Simulation summary

Within r2SCAN+DMFT at 600 K with a fixed double counting, NaCa6Mn7Te14 in P-3 is found to have a relative DMFT spectral weight of the magnetic ions at the poorer gap edge (taken as 0 for no gap or a gap set by a wide band) of 0.00 % and a DMFT average long-lived local moment per Mn atom of 4.50 μB.
FePdAs3Se in P2_1 (double counting: fixed, bands: r2scan, kelvin: 600) was studied in r2SCAN+DMFT at 600 K with a fixed double counting, where its relative DMFT spectral weight of the magnetic ions at the poorer gap edge (taken as 0 for no gap or a gap set by a wide band) equals 0.00 %.
Nb2Mn3Te in C2 (double counting: fixed, bands: r2scan, kelvin: 600) was studied in r2SCAN+DMFT at 600 K with a fixed double counting, where its relative DMFT spectral weight of the magnetic ions at the poorer gap edge (taken as 0 for no gap or a gap set by a wide band) equals 0.00 %.
Mn2TiGe in Fm-3m (j: 0.95, double counting: fixed, bands: pbesol, kelvin: 600) was studied in PBEsol+DMFT at 600 K with J = 0.95 eV and a fixed double counting, where its relative DMFT spectral weight of the magnetic ions at the poorer gap edge (taken as 0 for no gap or a gap set by a wide band) equals 0.00 %.
Within PBEsol+DMFT at 600 K with a fixed double counting, Nb2VS9 in P2_1/m (double counting: fixed, bands: pbesol, kelvin: 600) is found to have a relative DMFT spectral weight of the magnetic ions at the poorer gap edge (taken as 0 for no gap or a gap set by a wide band) of 0.00 %.
ZnVN2 in Pna2_1 (j: 0.3, double counting: following, bands: pbesol, kelvin: 600) was studied in PBEsol+DMFT at 600 K with J = 0.3 eV, where its relative DMFT spectral weight of the magnetic ions at the poorer gap edge (taken as 0 for no gap or a gap set by a wide band) equals 0.00 %.
Within PBEsol+DMFT at 600 K with a fixed double counting, TmFePt4 in F-43m (double counting: fixed, bands: pbesol, kelvin: 600) (remark: 4f levels left out; 4f moments left out) is found to have a relative DMFT spectral weight of the magnetic ions at the poorer gap edge (taken as 0 for no gap or a gap set by a wide band) of 0.00 % and a DMFT average long-lived local moment per Fe atom of 2.90 μB.
MgV4O10 in P-1 was studied in r2SCAN+DMFT at 600 K, where its relative DMFT spectral weight of the magnetic ions at the poorer gap edge (taken as 0 for no gap or a gap set by a wide band) equals 64 %.
Co3Ni6Pd2H5 in P-3m1 (double counting: fixed, bands: r2scan, kelvin: 600) was studied in r2SCAN+DMFT at 600 K with a fixed double counting, where its relative DMFT spectral weight of the magnetic ions at the poorer gap edge (taken as 0 for no gap or a gap set by a wide band) equals 0.00 %.
Within PBEsol+DMFT at 600 K with a fixed double counting, MnRu3Si4 in R3 is found to have a relative DMFT spectral weight of the magnetic ions at the poorer gap edge (taken as 0 for no gap or a gap set by a wide band) of 0.00 %.
MnHfTi4N5 in P4/nmm (double counting: fixed, bands: pbesol, kelvin: 600) was studied in PBEsol+DMFT at 600 K with a fixed double counting, where its relative DMFT spectral weight of the magnetic ions at the poorer gap edge (taken as 0 for no gap or a gap set by a wide band) equals 0.00 %.
Within r2SCAN+DMFT at 600 K with a fixed double counting, La2Fe3Ga9 in Cmcm (double counting: fixed, bands: r2scan, kelvin: 600) is found to have a relative DMFT spectral weight of the magnetic ions at the poorer gap edge (taken as 0 for no gap or a gap set by a wide band) of 0.00 %.
TmFePt6 in P4/mmm (double counting: fixed, bands: pbesol, kelvin: 600) was studied in PBEsol+DMFT at 600 K with a fixed double counting (remark: 4f levels left out; 4f moments left out), where its relative DMFT spectral weight of the magnetic ions at the poorer gap edge (taken as 0 for no gap or a gap set by a wide band) equals 0.00 % and its DMFT average long-lived local moment per Fe atom equals 3.00 μB.
K2TiTaS4 in P6_3/mmc (double counting: fixed, bands: pbesol, kelvin: 600) was studied in PBEsol+DMFT at 600 K with a fixed double counting, where its relative DMFT spectral weight of the magnetic ions at the poorer gap edge (taken as 0 for no gap or a gap set by a wide band) equals 0.00 %.
Within r2SCAN+DMFT at 600 K, Sr5V6O18 in Cmmm (double counting: following, bands: r2scan, kelvin: 600) is found to have a relative DMFT spectral weight of the magnetic ions at the poorer gap edge (taken as 0 for no gap or a gap set by a wide band) of 0.00 %.
Within r2SCAN+DMFT at 600 K with a fixed double counting, GaV3Mo16S32 in P-43m (double counting: fixed, bands: r2scan, kelvin: 600) is found to have a relative DMFT spectral weight of the magnetic ions at the poorer gap edge (taken as 0 for no gap or a gap set by a wide band) of 0.00 %.